First-principles data

ordered HgS0.8Se0.2 (R3m) was studied in PET-MAD-S 1.6 (machine-learned potential), where its Voigt–Reuss–Hill shear modulus equals 12.45 GPa, its Hill-averaged Young's modulus equals 34.60 GPa, its elastic tensor component C11 equals 70.07 GPa, its elastic tensor component C12 equals 46.81 GPa, its elastic tensor component C13 equals 38.66 GPa and its elastic tensor component C33 equals 80.08 GPa.